| formula | system | method | remark | shortest Hf–O bond [angstrom] | Hf-O bond length (max) [angstrom] | Hf–S bond length to the adsorbate [angstrom] |
|---|---|---|---|---|---|---|
| clean monoclinic HfO2(-111) surface | surface Hf atom (bonded to 7 O, and to S of the adsorbate; 1.5 Å below the adsorbate-free surface's top heavy atom) beside reacted MeSH (split into CH3S (on Hf) and H (on O)), θ = 0.76 nm⁻² | r2SCAN+rVV10 | other products may be lower | 2.05 | 2.26 | 3.12 |